r2SCAN meta-GGA predicts that ZrCuAu2 (Pmmn) has a shear modulus of 41.9 GPa, an elastic modulus of 115 GPa, a Poisson's ratio (μ) of 0.37, a volumetric mass density of 13.3 g/cm3, an incompressibility K of 152 GPa and a universal elastic anisotropy (A$_{U}$) of 0.44.
r2SCAN meta-GGA predicts that TlNO2 (P3121) has a shear modulus of 10.0 GPa, an elastic modulus of 26.7 GPa, a Poisson's ratio (μ) of 0.33, a volumetric mass density of 6.34 g/cm3, an incompressibility K of 26.5 GPa and a universal elastic anisotropy (A$_{U}$) of 0.07. Experimentally, TlNO2 (CsCl type, Pm-3m) has a density of 5.7 g/cm³ (single crystal, displacement in xylene).
r2SCAN meta-GGA predicts that La2Ir3AgGe4 (P-4m2) has a shear modulus of 38.3 GPa, an elastic modulus of 105 GPa, a Poisson's ratio (μ) of 0.38, a volumetric mass density of 10.8 g/cm3, an incompressibility K of 140 GPa and a universal elastic anisotropy (A$_{U}$) of 1.8.
r2SCAN+rVV10 gives BaLaNi2Sb2 (P-3m1) a shear modulus of 30.4 GPa, an elastic modulus of 79.9 GPa, a Poisson's ratio (μ) of 0.31, a volumetric mass density of 6.89 g/cm3, an incompressibility K of 70.6 GPa and a universal elastic anisotropy (A$_{U}$) of 0.35.